ZrO₂ (polar orthorhombic Pca2₁) doped with La on 6.25% of the cation sublattice and charge-balanced by vacancies on 1.56% of O sites, polar-phase (111) in-plane lattice, ε_∥ = +2%, this phase in its lowest-energy epitaxial orientation, single quasirandom Zr₃₀La₂O₆₃ supercell / r2SCAN+rVV10 / effective coordination number of La 6.6 / mean bond length of La 2.412 Å / effective coordination number of Zr 6.5 / mean bond length of Zr 2.150 Å / effective coordination number of O 3.3 / mean bond length of O 2.157 Å
zinc-blende InP in F-43m, N on P's site next to interstitial H, charge 0, C3v symmetry, local vibrational mode: the 3rd highest of 4, 2-fold degenerate / DFT-r2SCAN / share of the mode's kinetic energy (on the defect's N) 0.89 / share of the mode's kinetic energy (on the defect's H) 0.04
clean Cu(111) surface, C atom (bonded to 3 H and C; 3.5 Å above the adsorbate-free surface's top heavy atom; one of 2 alike) of intact adsorbed dicobalt hexacarbonyl tert-butylacetylene, 0.67 nm⁻² coverage / RPBE ΔSCF on r2SCAN+rVV10 geometries (remark: its lab check passed, but had no case like this; partly dissociated, with a bond stretched by over 18%) / core-level C 1s binding energy (from the Fermi level, calibrated to one measured line) 284.03 eV
P vacancy near the interface of HfO₂ on InP(001) with In surface termination, 2.0 Å into the InP from interface 2, the lower cation-terminated (001) face of InP against HfO2, at a site bonded to 4 In / DFT-r2SCAN (remark: one site in one model; includes a wider rearrangement of the stack; the same calculation in HSE06 missed its lab check) / transition level above valence band of InP (+1/0) 0.86 eV / transition level above valence band of InP (0/-1) 0.93 eV
C in Fd-3m, N on C's site next to S on C's site, charge +2, spin 1/2, about C3v symmetry, nucleus: N with 3 C at 1.49 Å and 1 S at 1.98 Å, part of the defect and with the most spin / r2SCAN on HSE06 geometries / quadrupole coupling eQVzz/h of ¹⁴N -2.54 MHz / net spin on the atom (in its Voronoi cell) 0.445 electrons
the reaction Ru(EtCp)2* → Ru(EtCp)* + (EtCp)* on Al-terminated RuAl(100) precovered with 6.2 CH3 per nm², 1.61 nm² cell / rev-vdW-DF2 (remark: this method missed its lab check on clean surfaces' barriers; only an estimate, as no saddle converged) / activation barrier from the adsorbed reactant 2.73 eV / energy of the transition state relative to the gas-phase reactant 1.95 eV
tetragonal rutile tin dioxide, N-N pair (N_O–N_O), charge +2, spin 1, about C1 symmetry, nucleus: O with 3 Sn at 2.06 Å, 3.61 Å from the atom with the most spin / DFT-HSE06 / isotropic ¹⁷O hyperfine coupling a -6.48 MHz / axial ¹⁷O hyperfine coupling b (A∥ = a + 2b) -2.46 MHz / quadrupole coupling eQVzz/h of ¹⁷O 6.62 MHz / field-gradient asymmetry η 0.06 / net spin on the atom (in its Voronoi cell) 0.031 electrons / net s spin on the atom (in its PAW sphere) 0.002 electrons
clean Mo(110) surface, band of the symmetric Mo-N stretch of N bonded to two C and two Mo (mixed with the motion of the slab's own bonds; one mode per cell) at the reacting site before the step NMe2* → NMe* + CH3* (earlier: NMe2 is adsorbed alone), simulation cell of 1.1 nm² / rev-vdW-DF2 (remark: not checked against measurements) / infrared intensity (per cell, field normal to the surface) 1.8 km/mol
4H-SiC in P63mc, Re on Si's site, 4H polytype, charge +1, spin 1, on the quasi-cubic site of Si, about C3v symmetry, nucleus: C with 3 Si at 1.89 to 1.91 Å and 1 Re at 1.97 Å, 1.97 Å from the atom with the most spin, mean of 3 alike / DFT-HSE06 / isotropic ¹³C hyperfine coupling a -12.8 MHz / axial ¹³C hyperfine coupling b (A∥ = a + 2b) -1.04 MHz / net spin on the atom (in its Voronoi cell) 0.044 electrons / net s spin on the atom (in its PAW sphere) -0.004 electrons / net p spin on the atom (in its PAW sphere) -0.004 electrons
clean GaAs(110), reaction PH3(g) → PH2* + H* (dissociative adsorption; PH2 goes to the Ga atom and H to the Bi atom) at two bonded surface atoms (bare Ga and bare Bi), 1.35 nm² cell / HSE06-D3(BJ)//r2SCAN+rVV10 (remark: not checked against measurements) / adsorption energy before reaction (negative if bound) -0.95 eV / reaction energy (from the separated reactants to the product) 0.00 eV
O vacancy near the amorphous HfO₂/amorphous SiO₂ interface, at a depth of 1.5 Å in amorphous SiO₂ from interface 1 / DFT-HSE06 (remark: one site in one model; this method missed its lab check) / transition level above valence band of amorphous HfO2 (+2/0) 3.43 eV
Cl-passivated Ge(111), one Cl per top Ge, with 7.2 nm⁻² O added by adsorption, removal of one surface atom as GeCl(g), cell area 1.25 nm² / r2SCAN+rVV10 (remark: not checked against measurements; a rebuilt layer, which a real surface needn't reach; an upper bound) / removal energy (at the easiest site found, with any ligands taken from the surface) 5.12 eV
vacuum-separated HfO₂ (001) slab containing 2 cation planes and constructed from the non-centrosymmetric orthorhombic structure (space group Pca2_1), spontaneous polarization along c, positive termination takes up 1 OH⁻ and negative termination 1 H⁺, both per 26 Å² / one-shot HSE06 on r2SCAN+rVV10 orbitals and geometries (remark: not checked against measurements; it may have no barrier to the lower form; only metastable) / surface energy (mean of both faces, relative to the crystal and free H2O at 0 K) 1.15 J/m² / energy relative to the bulk monoclinic (P21/c) phase and free H2O at 0 K 1010.3 meV per cation
rutile GeO₂ (P42/mnm) doped with Sb on 4.17% of the Ge sites (1.5×10²¹ cm⁻³), neutral dopants on a regular lattice, r2SCAN cell of the dopant-free crystal, SOC off / TASK on r2SCAN geometries (remark: not checked against measurements) / dopant scattering potential for electrons (rms matrix element times cell volume, between states 0.73 Å⁻¹ apart and 1.54 eV from the band edge) 120 eV Å³
the reaction Sc(Me-amd)3* → Sc(CH3NC(CH3)NCH2)(Me-amd)2* + H* on Al/Sc-terminated Al3Sc(111) precovered with 6.9 H per nm², 2.03 nm² cell, Me-amd: N,N'-dimethylacetamidinate / harmonic transition-state theory on optB88-vdW//rev-vdW-DF2 (remark: the same calculation in rev-vdW-DF2 missed its lab check on clean surfaces' barriers; the layer rearranges into a higher form than its reference, and a lower one may exist; the search may have missed a lower arrangement of the layer; may be too fast, as any rise to the separated fragments isn't counted) / log10 of the forward rate constant in s⁻¹ (200 °C) 2.3 / log10 of the forward rate constant in s⁻¹ (300 °C) 4.2 / log10 of the forward rate constant in s⁻¹ (400 °C) 5.6 / log10 of the reaction probability per collision from the gas (300 °C, if the layer doesn't block it) -0.5
IrAl in Pm-3m, I migration by the interstitial mechanism, at the highest saddle for diffusion in three dimensions, I next to 3 Al and 5 Ir, host Al displaced off the lattice sites / DFT-r2SCAN (remark: the real crystal is probably full of vacancies, unlike this ideal one) / shortest I-Al distance 2.28 Å / shortest I-Ir distance 2.36 Å / distance of I from the nearest ideal Al site (a vacated one) 0.98 Å / length of I's hop 1.76 Å
zinc-blende gallium arsenide in F-43m, Si-Ga pair (Si_As–Ga_As), charge -1, Cs symmetry, local vibrational mode: the highest of 3 / DFT-r2SCAN (remark: the structure may be metastable in r2SCAN; a nearby empty level may soften the modes too much) / isotope shift of the harmonic wavenumber (³⁰Si in place of ²⁸Si at the defect's Si) -10.4 cm-1
TiTaN₂ in I4₁/amd, Sn replacing Ta (Sn_Ta), chemically ordered alloy / RPBE on r2SCAN geometries (remark: not checked against measurements) / solution energy (against bulk Sn and bulk Ta) 4.81 eV
wurtzite gallium nitride in P6₃mc, In-Ca pair (In_Ga–Ca_Ga), charge +1, spin 1, about Cs symmetry, nucleus: N with 3 Ga at 1.96 to 1.99 Å and 1 Ca at 2.26 Å, with the most spin, mean of 2 alike / PBEsol on HSE06 geometries / isotropic ¹⁴N hyperfine coupling a 5.80 MHz / axial ¹⁴N hyperfine coupling b (A∥ = a + 2b) 8.73 MHz / quadrupole coupling eQVzz/h of ¹⁴N 0.39 MHz / net spin on the atom (in its Voronoi cell) 0.382 electrons
α-cristobalite SiO2(101) with 4.9 single silanols per nm², reaction Zn-O-H* + Ti(OMe)4 → Zn-O-Ti(OMe)3* + MeOH (next cycle's ligand exchange; following O-H* + ZnMe2 → O-ZnMe* + CH4 and then O-ZnMe* + H2O → O-Zn(OH)* + CH4; the grafted Zn is bonded to one O and one OH of the surface), 1.63 nm² cell / r2SCAN+rVV10 (remark: not checked against measurements) / adsorption energy before reaction (negative if bound) -1.84 eV / reaction energy (from the separated reactants to the separated products) -0.60 eV / reaction energy (from the separated reactants to the adsorbed products, before desorption) -1.49 eV / desorption energy of the gaseous product 0.89 eV
amorphous multicomponent oxide with In, Ga and Zn cations in a mole ratio of 10:1:1, In atom (bonded to 6 O at 2.07 to 2.39 Å), defect-free, melt-quenched sample 7 / DFT-r2SCAN (remark: such values missed their lab check, which had only other elements; a learned potential made the glass) / quadrupole coupling C_Q of ¹¹⁵In 260 MHz / field-gradient asymmetry η 0.12
rock-salt PbSe in Fm-3m, interstitial P / r2SCAN+rVV10 with HSE06 band edges (remark: a lower state may be missing; this method missed its lab check on levels) / zero phonon line (electron capture at charge 0) 0.40 eV / relaxation energy (electron capture at charge 0) 0.15 eV / mean phonon energy (electron capture at charge 0) 16 meV / lower bound on the Huang Rhys factor (electron capture at charge 0) 9.2 / classical barrier to nonradiative capture (electron capture at charge 0) 0.11 eV / emission width at 300 K (electron capture at charge 0) 0.21 eV
amorphous InGaZnO₄ cooled from the melt at 270 K/ps, Zn atom (bonded to 4 O; 3.00 Å from the defect) at an O vacancy holding one H (charge -1; as H on metal; the missing O was bonded to 1 In, 1 Ga and 2 Zn; nearest metals Ga at 1.7 Å, Zn at 1.9 Å, In at 2.1 Å, Zn at 2.2 Å and Zn at 3.4 Å) / HSE06 on r2SCAN geometries (remark: such values missed their lab check; a learned potential made the glass; metals trap two of the electrons, and in HSE06 such forms are almost never as stable as charge +1) / quadrupole coupling C_Q of ⁶⁷Zn 25.5 MHz
transition state of the gas-phase protolysis Al(CH3CH(CH3)O)(CH3)2 + PH3 → Al(CH3)2(PH2) + CH3CH(CH3)OH, on the singlet surface / ωB97X-D3(BJ) / H-O distance (forming bond) 1.27 Å / H-O Mayer bond order (forming bond) 0.36